Calculated properties

formula & space group & case & method & N(E) within ~0.4 eV of E$_F$ [states/eV per atom] \\
\hline
Ta1 Te4 W1 & P$\bar{6}$m2 & neutral Te$_\text{i}$ center, 24 atoms/cell & rev-vdW-DF2 & 0.273 \\